Calculated properties

r2SCAN+rVV10 gives the reaction SiH2Cl2(g) → SiH2Cl* + Cl* (dissociative adsorption; SiH2Cl goes to the Ge atom and Cl to the Si atom) at the two atoms of one dimer (bare Si and bare Ge) on (001)-(2×1) surface of Si$_{0.75}$Ge$_{0.25}$ strained to silicon (−1.0%), hydrogen-terminated away from the reaction site (2.36 nm² supercell) (remark: one random arrangement of the alloy) a length of the new Si-Ge bond in the product of 2.37 Å and a length of the new Cl-Si bond in the product of 2.08 Å.
r2SCAN+rVV10 predicts that the reaction SiCl4(g) + H* → SiCl3* + HCl(g) (exchange with a surface group; the two bonds swap partners) at a surface Ge atom next to Ge on Si(001)-(2×1)-H surface (2.36 nm² supercell) has a length of the new Si-Ge bond in the product of 2.37 Å.
r2SCAN+rVV10 gives the reaction SiH3CH3(g) → SiH3* + CH3* (dissociative adsorption) at two bonded surface atoms (bare Ge and bare Ge) on otherwise H-passivated Ge(110) surface (1.36 nm² supercell) a length of the new Si-Ge bond in the product of 2.39 Å and a length of the new C-Ge bond in the product of 1.97 Å.